Simulation summary

We ran r2SCAN meta-GGA on the (010) face of monoclinic Ca$_{2}$PtAu (P2$_{1}$/m) (4.4 Å thick layer) and found that its average DOS within approximately ±0.2 eV of the Fermi level is 0.485 states/eV per atom.

When the (100) face of orthorhombic YScAg$_{4}$ (Cmmm) (7.6 Å thick layer) is calculated with DFT (PBEsol), the average DOS within approximately ±0.2 eV of the Fermi level is 0.743 states/eV per atom.

We ran HSE06 hybrid DFT on the (110) face of tetragonal PdAl$_{4}$Si (I4$_{1}$/amd) (8.4 Å thick layer) and found that its average DOS within approximately ±0.2 eV of the Fermi level is 0.291 states/eV per atom.

When hexagonal ZrCuAl (P$\bar{6}$2m) is calculated with DFT (PBEsol), the average DOS within approximately ±0.2 eV of the Fermi level is 0.439 states/eV per atom, the G$_{H}$ is 73.95 GPa, the E$_{VRH}$ is 187.2 GPa, the elastic stiffness constant C$_{11}$ is 215.2 GPa, the elastic stiffness constant C$_{12}$ is 81.86 GPa and the elastic stiffness constant C$_{13}$ is 103.7 GPa.

When the (110) face of orthorhombic Cu$_{3}$SbTe$_{4}$ (Pmn2$_{1}$) (11.1 Å thick layer) is calculated with DFT-LDA, the average DOS within approximately ±0.2 eV of the Fermi level is 0.585 states/eV per atom.

We ran r2SCAN meta-GGA on the (101) face of tetragonal PtCu$_{2}$ (I4$_{1}$/amd) (10.9 Å thick layer) and found that its average DOS within approximately ±0.2 eV of the Fermi level is 0.509 states/eV per atom.

We ran r2SCAN meta-GGA on the (010) face of orthorhombic MnFeGe (Pmmn) (5.7 Å thick layer) and found that its average DOS within approximately ±0.2 eV of the Fermi level is 0.511 states/eV per atom, its spin polarization near the Fermi level is -13.68 % and its maximum local spin moment is 4.047 μ_B.

We ran LDA (VWN) on a thin (10$\bar{1}$0)-oriented layer of La$_{2}$Ir (~11 Å thick) and found that its average DOS within approximately ±0.2 eV of the Fermi level is 0.985 states/eV per atom.

When the (100) face of tetragonal YNiZnSi$_{2}$ (I$\bar{4}$m2) (7.8 Å thick layer) is calculated with DFT (PBEsol), the average DOS within approximately ±0.2 eV of the Fermi level is 0.530 states/eV per atom.

When the (10$\bar{1}$0) face of hexagonal Mg$_{3}$PdAl$_{3}$Ge$_{2}$ (P$\bar{6}$2m) (17.5 Å thick layer) is calculated with MS-PBEl, the average DOS within approximately ±0.2 eV of the Fermi level is 0.283 states/eV per atom.

When hexagonal YAgSn (P6$_{3}$mc) is calculated with WC, the average DOS within approximately ±0.2 eV of the Fermi level is 0.172 states/eV per atom.

We ran HISS on the (100) face of tetragonal Nb$_{5}$W$_{2}$ (I4/mmm) (8.0 Å thick layer) and found that its average DOS within approximately ±0.2 eV of the Fermi level is 0.657 states/eV per atom.

When the (001) face of orthorhombic HfGe (Cmcm) (9.6 Å thick layer) is calculated with HSE06 hybrid DFT, the average DOS within approximately ±0.2 eV of the Fermi level is 0.195 states/eV per atom.

When cubic TiCrMnAl (F$\bar{4}$3m) is calculated with DFT (PBEsol), the average DOS within approximately ±0.2 eV of the Fermi level is 1.157 states/eV per atom, the mean carrier speed at the Fermi energy is 1.873 10⁵ m/s, the spin polarization near the Fermi level is -44.96 %, the G$_{H}$ is 83.59 GPa, the E$_{VRH}$ is 211.8 GPa and the elastic stiffness constant C$_{11}$ is 236.7 GPa.

We ran r²SCAN+SOC on the (110) surface of Zr5Ti4Ir4 (I4/m) (14.9 Å film) and found that its average DOS within approximately ±0.2 eV of the Fermi level is 0.927 states/eV per atom.

We ran HSE06 hybrid DFT on the (001) face of orthorhombic Au$_{6}$CuAl$_{2}$ (Fmmm) (6.2 Å thick layer) (remark: doubtful) and found that its average DOS within approximately ±0.2 eV of the Fermi level is 0.274 states/eV per atom.

When the (101) face of tetragonal Co$_{2}$Pt$_{3}$Cu (P4/mmm) (5.2 Å thick layer) is calculated with PBEsol+SOC, the average DOS within approximately ±0.2 eV of the Fermi level is 1.201 states/eV per atom, the maximum local spin moment is 2.012 μ_B and the largest magnitude of the atomic orbital moment μ$_{L}$ is 0.154 μ_B.

We ran DFT (PBEsol) on the (101) face of tetragonal Hf$_{2}$Ni$_{2}$Sn (P4$_{2}$/mnm) (9.7 Å thick layer) and found that its average DOS within approximately ±0.2 eV of the Fermi level is 0.662 states/eV per atom.

When the (100) face of monoclinic Pt$_{3}$Cu$_{4}$ (C2/m) (10.4 Å thick layer) is calculated with HSE06 hybrid DFT, the average DOS within approximately ±0.2 eV of the Fermi level is 0.352 states/eV per atom.

When the (100) face of tetragonal PtAgCu$_{2}$ (I4/mmm) (4.0 Å thick layer) is calculated with DFT (PBEsol), the average DOS within approximately ±0.2 eV of the Fermi level is 0.411 states/eV per atom.

When cubic Ti$_{6}$In$_{2}$N (Fm$\bar{3}$m) is calculated with r2SCAN meta-GGA, the average DOS within approximately ±0.2 eV of the Fermi level is 1.363 states/eV per atom.

We ran DFT-LDA on PdNi5 (P-3m1) and found that its average DOS within approximately ±0.2 eV of the Fermi level is 1.757 states/eV per atom, its spin polarization near the Fermi level is -76.97 % and its maximum local spin moment is 0.686 μ_B.

When the (110) face of monoclinic Cu$_{7}$Al$_{3}$ (C2/m) (10.7 Å thick layer) is calculated with DFT (PBEsol), the average DOS within approximately ±0.2 eV of the Fermi level is 0.332 states/eV per atom.

When the (100) face of orthorhombic LaZn$_{5}$Ga$_{2}$ (Immm) (10.1 Å thick layer) is calculated with r²SCAN+D3(BJ)-ATM (remark: doubtful), the average DOS within approximately ±0.2 eV of the Fermi level is 0.397 states/eV per atom.